Calculated properties

formula & space group & system & method & remark & result \\
\hline
ordered La$_2$Br$_{2.5}$Cl$_{0.5}$ & No. 12 & - & TM & - & DOS within ~0.2 eV of E$_F$ 0.449 states/eV per atom \\
Sc4AgZn & P4/mmm & - & v2-sregTM & - & DOS within ~0.2 eV of E$_F$ 1.525 states/eV per atom \\
CoCu$_2$ & No. 10 & (001) surface, 12.3 Å thick film & r²SCAN & - & DOS within ~0.2 eV of E$_F$ 0.585 states/eV per atom; spin polarisation of the electronic states near the Fermi level -49.86 %; largest on-site spin moment 1.982 Bohr magnetons \\
Y2Ni3Cu & P63/mmc & (10-10) surface, 8.8 Å film & HSE06 & - & DOS within ~0.2 eV of E$_F$ 0.506 states/eV per atom \\
Co$_2$Ni$_3$ & No. 166 & (0001) surface, 10.0 Å thick film & r2SCAN+rVV10 & - & DOS within ~0.2 eV of E$_F$ 0.943 states/eV per atom; spin polarisation of the electronic states near the Fermi level -69.38 %; largest on-site spin moment 1.951 Bohr magnetons \\
BaPtZn & No. 194 & (11-20) surface, 8.8 Å thick film & optB88-vdW & - & DOS within ~0.2 eV of E$_F$ 0.381 states/eV per atom \\
Co$_4$Zn & No. 87 & - & HISS & - & DOS within ~0.2 eV of E$_F$ 0.371 states/eV per atom; spin polarisation of the electronic states near the Fermi level -43.20 %; largest on-site spin moment 1.817 Bohr magnetons \\
Au2Cu3In & P-62m & (10-10) surface, 4.2 Å film & r2SCAN+SOC & doubtful & DOS within ~0.2 eV of E$_F$ 0.276 states/eV per atom \\